Computed values

cubic Ba4 Bi3 O12 Sc1 (Im-3m, cubic), lead-on-bismuth substitution (Pb_Bi), sublattice concentration 1/6 by r2SCAN-L (remark: doubtful: the cells may differ in a second way, such as a distortion that only some of them made, so their differences needn't come from the stated change) → density of electronic states g(E) within roughly 0.4 eV on either side of the Fermi level 0.115 states/eV per atom
AuIn3 (Pmmn) by DFT-PBEsol → atomic volume 23.0 Å^3/atom
triniobium octabromide, neutral vacancy on the niobium sublattice (V_Nb) in a sheet, 33-atom supercell, Br-rich conditions by rev-vdW-DF2 (remark: doubtful: it includes the strain energy of another functional's geometry) → E_f -2.60 eV
monoclinic I1 Te1 V1 (P21/m, monoclinic), freestanding sheet, 1 monolayer by DFT (LDA) → magnetic moment 0.67 μB per atom
orthorhombic Cd1 Mg2 S2 Se1 (Cmc21, orthorhombic), (100) facet, film 6.2 angstroms in thickness by DFT (LDA) → EA 3.63 eV
tetragonal Al2 Mg6 Sr1 (P4/mmm, tetragonal), neutral vacancy on the magnesium sublattice (V_Mg) (site 1 of 3), 72-atom supercell, elemental reference states by DFT-r2SCAN → E_f 1.02 eV
tetragonal Ga2 Hf2 Ti1 (P4/mbm, tetragonal) by PET-OMat-S (machine-learned potential) → lowest optical phonon frequency at Γ (imaginary shown as negative) 70.06 1/cm
hexagonal Ga1 Ni1 V1 (P-6m2, hexagonal), (11-20) facet, film 4.1 angstroms in thickness by HSE03 → density of electronic states g(E) within roughly 0.2 eV on either side of the Fermi level 1.046 states/eV per atom
rhombohedral Hg4 O8 Sr3 Zn1 (R-3m, rhombohedral) by DFT (LDA) (remark: doubtful: it includes the strain energy of another functional's geometry) → formation energy per atom -1.71 eV atom⁻¹
trigonal Ba1 Ca2 Mg1 O8 Si1 Sn1 (P3, trigonal) by DFT-HSE06 → electron effective mass 0.49 m_e
Mg1 P1 Pd3, thin (010)-oriented layer, approximately 8 Å thick, indexed in the ordered unit cell, with Li on the outermost Mg sites by DFT-r2SCAN → E_vac − E_F 4.39 eV
cubic barium aluminum tantalate (Fm-3m, cubic), tungsten-on-tantalum substitution (W_Ta), sublattice concentration 1/4 by mBJ → net spin magnetic moment per cell 1 μB, maximum local spin moment 0.862 μB